BEEF-vdW gives rhombohedral IrLiO2 (R-3m, No. 166) a hole conductivity effective mass (directional harmonic mean) of 2.525 m₀, an isotropic shear modulus μ (Hill approximation) of 27.10 GPa, an E_Hill of 75.49 GPa, an elastic constant C11 of 236.1 GPa and an elastic constant C12 of 124.3 GPa. SCAN+rVV10 gives triclinic CaBO3 (P1, No. 1) (remark: doubtful) a hole conductivity effective mass (directional harmonic mean) of 2.780 m₀. WC predicts that tetragonal CaPbF4 (P4/mmm, No. 123) has a hole conductivity effective mass (directional harmonic mean) of 2.297 m₀. MS0 gives tetragonal ordered AlAs0.4Sb0.6 (I-4m2, No. 119) a hole conductivity effective mass (directional harmonic mean) of 0.240 m₀. GGA-PBEsol predicts that tetragonal InCsS2 (I4/mcm, No. 140) has a hole conductivity effective mass (directional harmonic mean) of 0.681 m₀, an isotropic shear modulus μ (Hill approximation) of 13.02 GPa, an E_Hill of 33.12 GPa, an elastic constant C11 of 42.27 GPa and an elastic constant C12 of 9.25 GPa. MGGAC predicts that rhombohedral ordered In0.75Ga0.25Se0.5S0.5 (R3m, No. 160) has a hole conductivity effective mass (directional harmonic mean) of 0.438 m₀. MGGAC gives NaBaBi (F-43m) (remark: doubtful) a hole conductivity effective mass (directional harmonic mean) of 1.142 m₀. MN12-L gives Be2Zn2TeSe3 (Pm) a hole conductivity effective mass (directional harmonic mean) of 0.362 m₀.